Computed values

Formula	Space group	Theory	Remark	Energy of mixing from V5Pt and V5Ni in the C2/m structure [meV/atom]
V10NiPt	P-1	GGA-PBEsol	doubtful: the cell and its end members may not have kept one structure	-1.411